DFT results

Si-site Al complexed with Si-site As (Al_Si–As_Si) in alpha-quartz SiO₂ (charge -1, spin 1/2, about C1 symmetry, nucleus: As with 4 O at 1.69 to 1.85 Å, part of the defect and with the most spin) was studied in HSE06 hybrid DFT (remark: this charge is never the stable one; the isotropic part lacks core polarization; in a test radical the isotropic part was over 25% off the all-electron value), where its ⁷⁵As hyperfine principal component A1 (ordered by increasing magnitude) equals 3941 MHz, its intermediate-magnitude principal value of the ⁷⁵As hyperfine tensor equals 3980 MHz and its ⁷⁵As principal hyperfine coupling constant of largest magnitude equals 4244 MHz.